Calculated properties

compound, symmetry, functional, KHCl2–NaHCl2 mixing energy (R-3m endmembers as reference) [meV/atom]
KNa2H3Cl6, C2/m, HSE, 3.859